* HfO2: monoclinic HfO2 with 1 C and 2 N added, and 2 O removed, structure be5a1a: PBEsol energy relative to the starting structure -0.44 eV
* Si: silicon with 1 Ge and 1 P added, and 3 Si removed, in charge state −2, structure 3212ea: PBEsol energy relative to the starting structure -0.72 eV